Simulation summary

Crystal  Symmetry  System  experimental value  Method  Remark  Result
K₅Ba₃Bi₄Zr₄O₂₄  #215  -  -  r²SCAN  -  G-modulus 89 GPa; Young's modulus (Y) 221 GPa
Rb₂ScHfO₃N  #25  -  -  HSE06  -  theoretical direct band gap 3.92 eV
CdF2·H2O  P21  -  -  r²SCAN+rVV10  -  volume per atom 10.4 Å³/atom
Hf₃TiC₄  #166  -  -  r²SCAN  -  theoretical Eg 0.00 eV
Ta₇WSi₁₆  #16  (311)-oriented surface, slab: large  -  RPBE  -  DFT-RPBE adsorption energy E_ads of H -0.28 eV; DFT-RPBE adsorption energy E_ads of S -1.60 eV; hydrogen adsorption energy minus sulfur adsorption energy calculated with the RPBE functional 1.32 eV
CuScGaO₄  #10  -  -  r²SCAN  -  bulk modulus B 183 GPa
Cu₃ScO₆  #65  (001)-oriented surface  -  r²SCAN+U+rVV10  -  E_surf 1.29 J m-2
Cu₇InAl₆O₁₄  #176  (101̄0)-oriented surface  -  r²SCAN  -  E_surf 1.22 J m-2
Be₇C₂N₂  #227  (110)-oriented surface  -  r²SCAN  may be polar  E_surf 2.13 J m-2
SnO₂  #62  -  SnO2 (rutile, P42/mnm): bulk modulus = 218 GPa (K' assumed 7)  r²SCAN+rVV10  -  bulk modulus B 152 GPa
langbeinite-type Cs₂Mg₂Mo₃O₁₂  -  -  -  r²SCAN  -  heat of formation -2.45 eV per atom
Ca2CuO2I2  P4/mnc  -  -  r²SCAN+U+rVV10  -  net magnetic moment μ 0.00 μ_B/atom